HSE06-D3(BJ)//r2SCAN+rVV10 predicts that acetone adsorbed on amorphous HfO2 with 6.7 OH/nm² (1.19 nm² cell) (remark: not checked against measurements; one patch of a glass that a learned potential made) has a molecular adsorption energy (negative if bound) of -1.08 eV.